According to rev-vdW-DF2, HiPr-amd adsorbed on Al/Cu-terminated η2-CuAl(001) (axes b < c < a) (HiPr-amd: N,N'-diisopropylacetamidine) has a zero-point energy change on adsorption of 0.02 eV, a net Bader charge on the adsorbate of -1.57 e, a work function change on adsorption (one adsorbate per 1.48 nm²) of -0.57 eV and a highest harmonic wavenumber of the adsorbate of 3219 cm-1. According to rev-vdW-DF2, CH3C(CH2)OH adsorbed on W(110) has a zero-point energy change on adsorption of -0.05 eV, a net Bader charge on the adsorbate of -0.80 e, a work function change on adsorption (one adsorbate per 1.14 nm²) of -0.67 eV and a highest harmonic wavenumber of the adsorbate of 3514 cm-1. According to rev-vdW-DF2, CH3CH2CH2N(CH3)CH3 adsorbed on Al-terminated Ni2Al3(10-11) has a zero-point energy change on adsorption of 0.06 eV, a net Bader charge on the adsorbate of -0.17 e, a work function change on adsorption (one adsorbate per 1.21 nm²) of -0.95 eV and a highest harmonic wavenumber of the adsorbate of 3018 cm-1. According to rev-vdW-DF2, CpH adsorbed on Ir(100) has a zero-point energy change on adsorption of 0.03 eV, a net Bader charge on the adsorbate of -0.17 e, a work function change on adsorption (one adsorbate per 1.19 nm²) of -0.75 eV and a highest harmonic wavenumber of the adsorbate of 3013 cm-1. According to rev-vdW-DF2, Al(acac)(CH3)2 adsorbed on Mo(111) (acac: acetylacetonate) has a zero-point energy change on adsorption of -0.12 eV, a net Bader charge on the adsorbate of -1.19 e and a work function change on adsorption (one adsorbate per 1.55 nm²) of -0.44 eV. According to rev-vdW-DF2, iPr-dad adsorbed on Al-terminated NiAl(100) (iPr-dad: 1,4-diisopropyl-1,4-diazabutadiene) has a zero-point energy change on adsorption of -0.02 eV, a net Bader charge on the adsorbate of -3.06 e, a work function change on adsorption (one adsorbate per 1.49 nm²) of -0.60 eV and a highest harmonic wavenumber of the adsorbate of 3009 cm-1. At the rev-vdW-DF2 level, MoOI3 on the Si-terminated (110) surface of Mo5Si3 shows a zero-point energy change on adsorption of 0.03 eV, a net Bader charge on the adsorbate of -1.42 e, a work function change on adsorption (one adsorbate per 1.01 nm²) of 0.46 eV and a highest harmonic wavenumber of the adsorbate of 704 cm-1. According to rev-vdW-DF2, the C6H6–MoSi2(110) adsorption system (tetragonal substrate, molybdenum/silicon surface termination) has a zero-point energy change on adsorption of 0.01 eV, a net Bader charge on the adsorbate of -0.05 e, a work function change on adsorption (one adsorbate per 1.25 nm²) of -0.39 eV and a highest harmonic wavenumber of the adsorbate of 3096 cm-1. At the rev-vdW-DF2 level, Al(CH3)F2 on Al-terminated D0₂₃-ZrAl3(110) shows a zero-point energy change on adsorption of 0.01 eV, a net Bader charge on the adsorbate of -1.05 e, a work function change on adsorption (one adsorbate per 1.47 nm²) of 0.18 eV and a highest harmonic wavenumber of the adsorbate of 2998 cm-1. At the rev-vdW-DF2 level, the cyclic adsorbate cyclo[CH(CH2CH3)CH2CH2CH2CH2] on a Rh(100) slab shows a zero-point energy change on adsorption of -0.11 eV, a net Bader charge on the adsorbate of 0.03 e, a work function change on adsorption (one adsorbate per 1.16 nm²) of -0.74 eV and a highest harmonic wavenumber of the adsorbate of 3016 cm-1. According to rev-vdW-DF2, POF3 adsorbed on the Pt (111) facet has a zero-point energy change on adsorption of 0.02 eV, a net Bader charge on the adsorbate of -0.01 e, a work function change on adsorption (one adsorbate per 1.29 nm²) of -0.50 eV and a highest harmonic wavenumber of the adsorbate of 1313 cm-1. At the rev-vdW-DF2 level, CH3C(CH2)NH2/CoSi2(110) with mixed Co/Si termination shows a zero-point energy change on adsorption of 0.06 eV, a net Bader charge on the adsorbate of -1.08 e, a work function change on adsorption (one adsorbate per 1.21 nm²) of -0.80 eV and a highest harmonic wavenumber of the adsorbate of 3374 cm-1. At the rev-vdW-DF2 level, TiCpCl3 adsorbed on Si/Ti-terminated Ti5Si3(0001) (remark: the program warned about an electronic state) shows a zero-point energy change on adsorption of 0.03 eV, a net Bader charge on the adsorbate of -0.72 e, a work function change on adsorption (one adsorbate per 1.44 nm²) of -0.58 eV and a highest harmonic wavenumber of the adsorbate of 3163 cm-1.